Calculated properties

We ran r2SCAN+U on the platinum chromium titanium oxide Pt2CrTiO6 (P2/m) and found that its E_form is -1.76 eV atom⁻¹.
We ran r2SCAN on the radium zirconium fluoride RaZrF6 (Fm-3m) and found that its density is 3.45 g cm⁻³, its signed distance to the hull of all other phases (positive above) is 93 meV atom⁻¹ and its atomisation energy per atom is 5.61 eV atom⁻¹.
When the bismuth iron oxide Bi4Fe2O9 (Pc) is calculated with r2SCAN+U, the average volume per atom is 15.1 Å³/atom.
We ran r2SCAN+DMFT at 600 K with a fixed double counting on Fe8 Ge2 Si9 (P4/mmm) (double counting: fixed, bands: r2scan, kelvin: 600) and found that its spectral weight on magnetic ions normalised to the total at the poorer edge of the DMFT energy gap, assigned 0 if there is no gap or a broad band sets it is 0.00 %.